When AsNS2Cl6 (No. 71) (lattice fixed to that of SbNS2Cl6) is calculated with LDA, the calculated E_g (direct) is 0.943 eV.

When CaCdPH (P63mc) is calculated with LDA, the electron band mass is 0.44 m_0.

When Ag2CaGe (No. 225) is calculated with vdW-DF-C09, the calculated band gap is 0.00 eV.

When C2H4N2S2 (No. 14) is calculated with HSE06+D3, the crystal density is 1.589 g/cc, the mean NN distance is 1.175 angstrom, the length of lattice vector a is 4.003 angstrom, the unit-cell parameter b is 7.910 angstrom, the c lattice constant is 8.320 angstrom and the conventional unit cell angle β is 107.6 °.

We ran r²SCAN on Fe12GaGe3 (Imm2) (spins ferromagnetic) and found that its near-Fermi-level density of states (DOS, window half-width ≈ 0.4 eV) is 0.530 states/eV per atom, its spin polarization P close to the Fermi level is -22.64 % and its highest spin moment of any atom is 2.500 μ_B.

When 1T-ZrTe2 (No. 164) (uniaxial [1-100] strain of +1.6%) is calculated with HSEsol, the near-Fermi-level density of states (DOS, window half-width ≈ 0.2 eV) is 0.132 states/eV per atom.

We ran HSE06 on Ni4Au3In3 (P2/m) and found that its calculated band gap is 0.00 eV.

When TiPdNiAl (P-6m2) is calculated with HSE06, the near-Fermi-level density of states (DOS, window half-width ≈ 0.2 eV) is 0.490 states/eV per atom.

When RbAuS2 (No. 63) is calculated with DD-r2SCANH, the calculated band gap is 2.74 eV.

We ran LDA on KIrS2 (No. 164) and found that its calculated E_g (direct) is 1.335 eV.

We ran PBEsol on LiIr2CuO6 (No. 146) and found that its calculated band gap is 0.00 eV.

We ran LDA on MoTaS4 (No. 59) and found that its volume is 17.5 Å³/atom.

When Cu2TiSe2Te (Imm2) is calculated with HSE06, the length of lattice vector a is 4.101 angstrom, the unit-cell parameter b is 11.80 angstrom, the c lattice constant is 5.877 angstrom, the crystal density is 5.375 g/cc, the mean NN distance is 2.429 angstrom and the shortest Cu–neighbor distance in the first coordination shell is 2.433 angstrom.

We ran PET-MAD-S 1.6 (machine-learned potential) on NbAuIn (P63/mmc) and found that its volume is 18.8 Å³/atom.

When ordered PbTe0.75Se0.25 (No. 221) is calculated with PBEsol (remark: doubtful: the gap is so narrow that the bands may be crossed or inverted), the calculated E_g (direct) is 0.049 eV.

We ran BLYP on HfIr5Al4 (No. 123) (+2.25% uniaxial deformation along [001], cell otherwise fixed) and found that its near-Fermi-level density of states (DOS, window half-width ≈ 0.2 eV) is 0.223 states/eV per atom.